First-principles data

According to r2SCAN+rVV10, BiSbSe3 (space group #62) (at 300 K) has a lattice thermal conductivity within one 100 nm grain (a) of 0.63 W/(m K), a lattice thermal conductivity within one 100 nm grain (b) of 1.7 W/(m K) and a lattice thermal conductivity within one 100 nm grain (c) of 0.32 W/(m K). At the r²SCAN level, Y6RhO12 (space group #148) (at 600 K) shows a lattice thermal conductivity within one 100 nm grain (a) of 1.9 W/(m K), a lattice thermal conductivity within one 100 nm grain (b) of 1.9 W/(m K) and a lattice thermal conductivity within one 100 nm grain (c) of 2.2 W/(m K). At the r2SCAN+U level, CoMn2O4 (space group I41/amd) (at 600 K) shows a lattice thermal conductivity within one 100 nm grain (a) of 7.2 W/(m K), a lattice thermal conductivity within one 100 nm grain (b) of 7.2 W/(m K) and a lattice thermal conductivity within one 100 nm grain (c) of 3.7 W/(m K). At the r²SCAN level, Cs2TiGe3O9 (space group #176) (at 600 K) shows a lattice thermal conductivity within one 100 nm grain (a) of 1.0 W/(m K), a lattice thermal conductivity within one 100 nm grain (b) of 1.0 W/(m K) and a lattice thermal conductivity within one 100 nm grain (c) of 1.6 W/(m K). At the r²SCAN level, AgBi2RuO8 (space group Cmmm) (at 300 K) (remark: metallic, and in good metals electrons carry most of the heat; the lattice part leaves out scattering by electrons, so may be too high) shows a lattice thermal conductivity within one 100 nm grain (a) of 6.3 W/(m K), a lattice thermal conductivity within one 100 nm grain (b) of 4.8 W/(m K) and a lattice thermal conductivity within one 100 nm grain (c) of 5.2 W/(m K). At the r²SCAN level, Al11O15N (space group #1) (at 300 K) shows a lattice thermal conductivity within one 100 nm grain (a) of 13 W/(m K), a lattice thermal conductivity within one 100 nm grain (b) of 14 W/(m K) and a lattice thermal conductivity within one 100 nm grain (c) of 12 W/(m K). At the r²SCAN level, Zn3BeO4 (space group #31) (at 300 K) shows a lattice thermal conductivity within one 100 nm grain (a) of 8.6 W/(m K), a lattice thermal conductivity within one 100 nm grain (b) of 7.5 W/(m K) and a lattice thermal conductivity within one 100 nm grain (c) of 10 W/(m K). According to r²SCAN, α-Bi(SeO3)Cl (at 300 K) has a lattice thermal conductivity within one 100 nm grain (a) of 0.57 W/(m K), a lattice thermal conductivity within one 100 nm grain (b) of 1.1 W/(m K) and a lattice thermal conductivity within one 100 nm grain (c) of 0.98 W/(m K).